First-principles data

Ba3GeN [Pm-3m, cubic] was studied in vdW-DF2, where its bulk modulus B0 equals 32 GPa.

Within MACE-MPA-0+D3(BJ) (machine-learned potential), ordered ScOI0.5Br0.5 [C2/m, monoclinic] is found to have a highest Γ-point phonon frequency of the simulation cell of 570.6 cm^-1.

H6LiNa2Rh [P-3m1, trigonal] (+1.6% biaxial (0001) strain at constant perpendicular cell length) was studied in DFT-HSE06, where its avg. NN distance rNN equals 1.837 Å, its shortest center-to-vertex distance in the Na coordination polyhedron equals 2.383 Å and its longest Na bond length in the first coordination shell equals 2.670 Å.

Within HSEsol, CaCu2SiTe4 [I-42m, tetragonal] is found to have an average volume per atom of 29 Å³ per atom.